Simulation summary

When one impact of a neutral 25 eV Ar atom on fluorinated monoclinic HfO2(-111), with 18.3 F per nm², after adding 3.1 HF per nm² (incident along the normal, aimed at a point 0.1 Å from the highest Hf atom, on a line that passes 0.82 Å from F 1.7 Å above the top and 0.10 Å from Hf at the top, slab at 0 K, depths below the host's highest atom, negative above it) is calculated with r2SCAN molecular dynamics (remark: the total energy wasn't well conserved; one trajectory, not a mean), the ΔPE at 53 fs is 8.72 eV, the ΔPE at 64.9 fs is 8.87 eV, the ΔPE at 76.9 fs is 9.49 eV, the ΔPE at 88.9 fs is 11.10 eV, the ΔPE at 129.1 fs is 10.23 eV and the ΔPE at 290.1 fs is 8.24 eV.
When the recoil ejection of MoH2 from the surface of clean Mo(110) + 28.6 H/nm² (MoH2 given a 6.639 eV kick as a whole normal to and out of the surface, 6 Mo-Mo and 5 Mo-H bonds to the surface, Mo lying 1.59 Å below the top atom, 0.84 nm² lateral cell, 0 K, one MD run) is calculated with r2SCAN molecular dynamics, the ΔPE at 16.19 fs is 0.95 eV, the ΔPE at 31.59 fs is 2.15 eV, the ΔPE at 49.19 fs is 3.41 eV, the ΔPE at 73.39 fs is 4.45 eV, the ΔPE at 104.42 fs is 4.96 eV and the ΔPE at 145.54 fs is 5.57 eV.